Task: estimate the r2SCAN, at 300 K with vibrations result for Pd2Mg (Pnma).
Answer: volume at 300 K with vibrations by r2SCAN 15.50 Å³ per atom